Calculated properties

L21 AlPd2Ti (110), film 10.9 angstroms in thickness by SevenNet-l3i5 (machine-learned potential) → surface energy 1.31 J/m²